DFT results

cubic yttrium oxide, Ge-O pair (Ge_Y–Oᵢ), charge +1, C1 symmetry, local vibrational mode: the only one found about its light atoms, mainly a stretch of O-O; RPBE at r2SCAN's lattice (remark: its lab check passed, but had no case like this); ν_harm 851 1/cm
amorphous In-Ga-Zn-O (In:Ga:Zn = 1:2:1), O atom (bonded to 1 In and 2 Ga at 1.87 to 2.19 Å), defect-free, quenched sample 5; r2SCAN with semicore states (remark: such values missed their lab check; a learned potential made the glass); oxygen-17 quadrupolar coupling C_Q 5.74 MHz
Sb adatom at a close-packed Au(100) step; transition-state theory on PBEsol with r2SCAN+rVV10's prefactor (remark: the same calculation in r2SCAN+rVV10 missed its lab check on barriers); terrace diffusion hop rate per path at 25 °C 0.00024 s⁻¹; terrace diffusion hop rate per path at 100 °C 0.39 s⁻¹; terrace diffusion hop rate per path at 250 °C 1800 s⁻¹; terrace diffusion hop rate per path at 400 °C 190000 s⁻¹
α-cristobalite SiO₂(101) surface with 4.9 single silanol groups/nm², reaction O-GaMe2* + Me2NNH2 → O-GaMe(NHNMe2)* + CH4 (co-reactant's ligand exchange; following O-H* + GaMe3 → O-GaMe2* + CH4; the grafted Ga is bonded to one O and one OH of the surface), 1.63 nm² cell; HSE06-D3(BJ)//r2SCAN+rVV10; calculated HOMO–LUMO gap of the thin slab before reaction (including surface states) 6.05 eV; top of the slab's occupied states referenced to vacuum before the step -7.37 eV; pre-reaction slab LUMO (vs. vacuum) -1.32 eV; calculated band gap Eg of the thin slab with surface states at the transition-state geometry 6.18 eV; calculated electronic gap of the thin slab model with its surface states following the reaction and release of any volatile product 5.62 eV; vacuum-aligned highest occupied eigenvalue of the slab in the final state without any gas-phase product -6.61 eV